DFT results

crystal & symmetry & system & method & computed band gap [eV] & experimental value \\
\hline
hexagonal AgAl$_{5}$ & P$\bar{6}$2m & - & DFT-HSE06 & 0.00 & - \\
rhombohedral GeSi & R$\bar{3}$m & (0001) biaxial strain, ε = -1.5% & DFT-r2SCAN & 0.50 & Si0.5Ge0.5 (alloy, amorphous): optical gap 1.45 eV (film, hydrogenated a-Si,Ge:H, about 50 at.% Ge, glow discharge, Tauc plot) \\
RbCd5 & P6/mmm & on the lattice of RbAu5 & DFT-r2SCAN & 0.00 & - \\
elpasolite Cs$_{2}$CuF$_{6}$K & - & (111) biaxial strain, ε = -2.4% & GW (G0W0@HSE06) & 6.63 & - \\
ZnNi & R-3m & - & DFT-HSE06 & 0.00 & - \\
SnO & Pmn21 & - & DFT-HSE06 & 2.09 & SnO (P4/nmm): band gap 0.7 eV (indirect, optical absorption) \\
monoclinic Al$_{3}$In$_{4}$P$_{6}$Sb & Cm & +4.5% shear, axes [001] and [010] & DD-RSH-CAM & 1.71 & - \\
tetragonal OsSc$_{2}$Zn$_{3}$ & P4/mmm & - & r2SCAN+SOC & 0.00 & - \\
Cd2ZnSTe2 & Imm2 & - & DFT-HSE06 & 1.44 & - \\
tetragonal Al$_{2}$GaZr & P4/mmm & - & HSE12s & 0.00 & - \\
triclinic P$_{3}$PbSbSn$_{2}$Zn & P1 & - & DFT-HSE06 & 0.46 & - \\
hexagonal zinc selenide & P6$_{3}$/mmc & - & rSCAN & 0.00 & ZnSe (zincblende, F-43m): band gap 2.7 eV (298 K) \\
orthorhombic C$_{4}$NbTa$_{2}$V & Cmmm & - & DFT-HSE06 & 0.00 & - \\
orthorhombic IrMo$_{3}$Nb$_{4}$ & Pmmm & - & DFT-r2SCAN & 0.00 & - \\
orthorhombic RuV$_{5}$ & Cmmm & ε$_{biax}$ = +1.5% in the (100) plane, all other strains zero & DFT-HSE06 & 0.00 & - \\
rhombohedral CdMgTe$_{3}$Zn & R3m & - & HISS & 2.29 & - \\
Bi6WO12 & R-3 & +1.5% shear strain between [1-100] and [11-20] & DFT-HSE06 & 3.40 & - \\
trigonal Sc$_{4}$Se$_{7}$Sn & P$\bar{3}$m1 & - & DFT (LDA) & 0.44 & - \\
rhombohedral barium hexafluorosilicate & R$\bar{3}$m & - & optB88-vdW & 7.54 & - \\
orthorhombic AlBGaP$_{3}$ & C222$_{1}$ & using the GaAlBAs$_{3}$ cell parameters & DFT-PBEsol & 1.24 & - \\
rhombohedral OSc$_{2}$Zn & R3m & - & DFT-PBEsol & 0.00 & - \\
tetragonal LuZrTi2P2 & #107 & under biaxial strain of +1.5% in the (001) plane, other dimensions fixed & DFT-HSE06 & 0.00 & - \\
tetragonal CuYZr$_{2}$ & P4mm & - & DFT-PBEsol & 0.00 & - \\
AlRhF6 & R-3 & - & DFT (LDA) & 1.71 & - \\